Simulation summary

Task: estimate the r2SCAN result for Hf$_2$Mo$_3$Ge$_4$ (space group P2$_1$/c).
Answer: formation energy -0.4 eV/atom

Task: estimate the MGGAC result for the (10-11) surface of IrPt (space group R-3m) (9.5 Å film).
Answer: work function 5.4 eV

Q: What does HSE06 give for the (100) face of perovskite calcium ferrate(IV) (space group Pnma) (5.3-Å-thick slab) (remark: doubtful: it includes the strain energy of another functional's geometry)?
A: The surface energy is 0.7 J/m2.

Task: estimate the LDA result for HfNbTa$_6$C$_4$ (space group Cm).
Answer: density of states within about 0.4 eV of the Fermi level 0.462 states/eV per atom